Simulation summary

We ran r²SCAN on a Zn atom (neighbours O at 1.94, 1.97 and 1.98 Å; H at 1.66 Å; nearest metal Zn at 2.86 Å; 1.66 Å from the defect) at an O vacancy holding one H (charge -1; as H on metal; the missing O was bonded to 2 In and 2 Zn; nearest metals Zn at 1.9 Å, In at 2.1 Å, Zn at 2.4 Å, In at 2.5 Å and Zn at 2.9 Å) in non-crystalline In-Zn oxide of metal composition In:Zn = 1:2 (remark: such values missed their lab check; a learned potential made the glass; it may ionize in a larger cell; metals trap two of the electrons, and in HSE06 such forms are almost never as stable as charge +1; includes a lasting rearrangement of the glass) and found that its ⁶⁷Zn C_Q is -12.2 MHz and its electric field gradient asymmetry parameter is 0.69.
When a Zn atom (bonded to 4 O; 3.55 Å from the defect) at an O vacancy (charge 0; the missing O was bonded to 4 Zn; nearest metals Zn at 1.5 Å, Zn at 1.8 Å, Zn at 1.9 Å, Zn at 2.5 Å and Zn at 3.3 Å) in non-crystalline Ga-Zn oxide of metal composition Ga:Zn = 1:5 is calculated with LAK on r²SCAN geometries (remark: such values missed their lab check; a learned potential made the glass), the ⁶⁷Zn C_Q is 16.9 MHz.
We ran r²SCAN on a Zn atom (bonded to 4 O; 3.35 Å from the defect) at an O vacancy with one H 2.1 Å away (charge -1; as H on metal; the missing O was bonded to 1 Ga and 2 Zn; the metals nearest to the vacant site are Ga at 1.5 Å, Zn at 1.6 Å, Zn at 1.9 Å, Ga at 3.3 Å and Zn at 3.4 Å) in amorphous multicomponent oxide with In, Ga and Zn cations in a mole ratio of 1:1:4 (remark: such values missed their lab check; a learned potential made the glass; it may ionize in a larger cell; metals trap two of the electrons, and in HSE06 such forms are almost never as stable as charge +1) and found that its ⁶⁷Zn C_Q is -15.8 MHz and its electric field gradient asymmetry parameter is 0.88.
We ran LAK on r²SCAN geometries on a Zn atom (bonded to 4 O at 1.91 to 2.25 Å) in non-crystalline In-Zn oxide of metal composition In:Zn = 1:1 (non-defective cell, melt-quench realization 5) (remark: such values missed their lab check; a learned potential made the glass) and found that its ⁶⁷Zn C_Q is 37.5 MHz.
We ran r²SCAN on a Zn atom (bonded to 4 O; to 5 O without the defect; 2.57 Å from the defect) at an O vacancy with one H 3.6 Å away (charge -1; as H on metal; the missing O was bonded to 2 In and 1 Zn; the metals nearest to the vacant site are In at 1.6 Å, In at 2.1 Å, In at 2.2 Å, Zn at 2.6 Å and Zn at 3.1 Å) in amorphous In-Ga-Zn oxide (In:Ga:Zn = 3:1:1) (remark: such values missed their lab check; a learned potential made the glass; it may ionize in a larger cell; metals trap two of the electrons, and in HSE06 such forms are almost never as stable as charge +1; the sign means little, as η is near 1) and found that its ⁶⁷Zn C_Q is -23.1 MHz and its electric field gradient asymmetry parameter is 0.93.
We ran r²SCAN with semicore states on a Zn atom (bonded to 5 O at 1.96 to 2.34 Å) in amorphous multicomponent oxide with In, Ga and Zn cations in a mole ratio of 4:1:1 (non-defective cell, melt-quench realization 6) (remark: such values missed their lab check; a learned potential made the glass) and found that its ⁶⁷Zn C_Q is -14.5 MHz.
We ran LAK on r²SCAN geometries on a Zn atom (bonded to 4 O; 2.73 Å from the defect) at an O vacancy (charge +2; the missing O was bonded to 3 Zn; nearest metals Zn at 2.1 Å, Zn at 2.7 Å, Zn at 2.7 Å, Ga at 3.2 Å and Zn at 3.3 Å) in amorphous Ga-Zn oxide (Ga:Zn = 1:2) (remark: such values missed their lab check; a learned potential made the glass; includes a lasting rearrangement of the glass; the sign means little, as η is near 1) and found that its ⁶⁷Zn C_Q is -30.6 MHz.
When a Zn atom (bonded to 4 O at 1.89 to 2.08 Å) (the lower in coupling of 2 such) in amorphous In-Zn oxide (In:Zn = 1:3) (defect-free, quenched sample 6) is calculated with LAK on r²SCAN geometries (remark: such values missed their lab check; a learned potential made the glass), the ⁶⁷Zn C_Q is -24.4 MHz.
When a Zn atom (bonded to 4 O; 3.42 Å from the defect) at interstitial H (charge -1; as a hydroxyl; nearest metals Ga at 2.4 Å, Ga at 2.5 Å, Ga at 2.6 Å, Ga at 2.8 Å and Zn at 3.0 Å) in amorphous Ga-Zn oxide (Ga:Zn = 2:1) is calculated with LAK on r²SCAN geometries (remark: such values missed their lab check; a learned potential made the glass; metals trap two of the electrons; includes a lasting rearrangement of the glass), the ⁶⁷Zn C_Q is 24.7 MHz.
We ran LAK on r²SCAN geometries on a Zn atom (neighbours O at 2.01, 2.01 and 2.08 Å; H at 1.73 Å; nearest metal Zn at 3.05 Å; 1.73 Å from the defect) at an O vacancy holding one H (charge +1; as H on metal; the missing O was bonded to 2 In and 2 Zn; nearest metals Zn at 2.0 Å, In at 2.3 Å, In at 2.3 Å, Zn at 3.0 Å and Zn at 3.1 Å) in amorphous multicomponent oxide with In, Ga and Zn cations in a mole ratio of 2:1:3 (remark: such values missed their lab check; a learned potential made the glass) and found that its ⁶⁷Zn C_Q is 16.2 MHz and its electric field gradient asymmetry parameter is 0.84.
We ran LAK on r²SCAN geometries on a Zn atom (bonded to 4 O at 1.88 to 2.06 Å) in amorphous In-Ga-Zn oxide (In:Ga:Zn = 1:2:1) (defect-free, quenched sample 5) (remark: such values missed their lab check; a learned potential made the glass) and found that its ⁶⁷Zn C_Q is 30.8 MHz.
When a Zn atom (bonded to 4 O at 1.97 to 2.06 Å) in non-crystalline Ga-Zn oxide of metal composition Ga:Zn = 5:1 (non-defective cell, melt-quench realization 3) is calculated with r²SCAN with semicore states (remark: such values missed their lab check; a learned potential made the glass), the ⁶⁷Zn C_Q is -18.9 MHz.
When a Zn atom (bonded to 5 O; to 4 O without the defect; 3.94 Å from the defect) at interstitial H (charge -1; as a hydroxyl; nearest metals Zn at 2.3 Å, Zn at 2.3 Å, Zn at 2.6 Å, In at 2.6 Å and In at 2.6 Å) in non-crystalline In-Zn oxide of metal composition In:Zn = 1:5 is calculated with HSE06 on r²SCAN geometries (remark: such values missed their lab check; a learned potential made the glass; metals trap two of the electrons, and in HSE06 such forms are almost never as stable as charge +1), the ⁶⁷Zn C_Q is 24.5 MHz.
We ran LAK on r²SCAN geometries on a Zn atom (bonded to 5 O; 3.55 Å from the defect) at interstitial H (charge +1; as a hydroxyl; nearest metals Ga at 2.4 Å, Ga at 2.6 Å, Ga at 2.6 Å, In at 2.6 Å and In at 2.9 Å) in amorphous In-Ga-Zn oxide (In:Ga:Zn = 3:2:1) (remark: such values missed their lab check; a learned potential made the glass) and found that its ⁶⁷Zn C_Q is -10.2 MHz.
When a Zn atom (bonded to 4 O; 3.05 Å from the defect) at interstitial H (charge -1; as H on metal; nearest metals Zn at 1.7 Å, Zn at 1.7 Å, Zn at 3.1 Å, Zn at 3.1 Å and Zn at 3.3 Å) in amorphous multicomponent oxide with In, Ga and Zn cations in a mole ratio of 1:3:6 is calculated with HSE06 on r²SCAN geometries (remark: such values missed their lab check; a learned potential made the glass; usually not the lowest form at this charge), the ⁶⁷Zn C_Q is 20.1 MHz.
We ran r²SCAN on a Zn atom (bonded to 4 O; 3.37 Å from the defect) at an O vacancy (charge +2; the missing O was bonded to 1 In and 1 Ga; nearest metals In at 2.3 Å, Zn at 2.9 Å, Ga at 3.1 Å, In at 3.2 Å and In at 3.3 Å) in a-InGaZnO₄ (cooling rate 3 K/ps) (remark: such values missed their lab check; a learned potential made the glass; includes a lasting rearrangement of the glass) and found that its ⁶⁷Zn C_Q is -20.6 MHz and its electric field gradient asymmetry parameter is 0.41.
We ran LAK on r²SCAN geometries on a Zn atom (bonded to 4 O at 1.96 to 2.08 Å) in amorphous multicomponent oxide with In, Ga and Zn cations in a mole ratio of 5:1:3 (non-defective cell, melt-quench realization 5) (remark: such values missed their lab check; a learned potential made the glass) and found that its ⁶⁷Zn C_Q is -9.1 MHz.
When a Zn atom (bonded to 4 O; 3.80 Å from the defect) at an O vacancy holding two H (charge 0; as two H on metals; the missing O was bonded to 1 Ga and 2 Zn; nearest metals Ga at 1.8 Å, Zn at 2.0 Å, Zn at 2.1 Å, Zn at 2.8 Å and Zn at 3.7 Å) in amorphous Ga-Zn oxide (Ga:Zn = 1:1) is calculated with r²SCAN (remark: such values missed their lab check; a learned potential made the glass), the ⁶⁷Zn C_Q is -30.8 MHz and the electric field gradient asymmetry parameter is 0.39.
When a Zn atom (bonded to 4 O; to 5 O without the defect; 2.34 Å from the defect) at an O vacancy holding one H (charge +1; as H on metal; the missing O was bonded to 2 In, 1 Ga and 1 Zn; nearest metals Ga at 2.1 Å, In at 2.2 Å, Zn at 2.3 Å, In at 2.9 Å and Ga at 3.5 Å) in amorphous multicomponent oxide with In, Ga and Zn cations in a mole ratio of 2:3:1 is calculated with LAK on r²SCAN geometries (remark: such values missed their lab check; a learned potential made the glass), the ⁶⁷Zn C_Q is 26.6 MHz.
When a Zn atom (with a share of the trapped electrons; neighbours O at 1.94, 1.99 and 2.09 Å; nearest metal Ga at 2.45 Å; 1.84 Å from the defect) at an O vacancy (charge 0; the missing O was bonded to 1 In, 1 Ga and 1 Zn; nearest metals Ga at 1.7 Å, Zn at 1.8 Å, Zn at 2.6 Å, In at 2.9 Å and Ga at 3.7 Å) in amorphous multicomponent oxide with In, Ga and Zn cations in a mole ratio of 2:1:2 is calculated with HSE06 on r²SCAN geometries (remark: such values missed their lab check; a learned potential made the glass; the sign means little, as η is near 1), the ⁶⁷Zn C_Q is 17.2 MHz and the electric field gradient asymmetry parameter is 0.94.
We ran r²SCAN on a Zn atom (neighbours O at 1.84, 1.88 and 1.89 Å; nearest metal Zn at 2.94 Å; 2.34 Å from the defect) at an O vacancy (charge +2; the missing O was bonded to 1 In and 3 Zn; nearest metals Zn at 2.2 Å, In at 2.3 Å, Zn at 2.3 Å, Zn at 2.9 Å and Zn at 3.7 Å) in amorphous multicomponent oxide with In, Ga and Zn cations in a mole ratio of 5:1:6 (remark: such values missed their lab check; a learned potential made the glass; includes a lasting rearrangement of the glass) and found that its ⁶⁷Zn C_Q is 56.9 MHz and its electric field gradient asymmetry parameter is 0.06.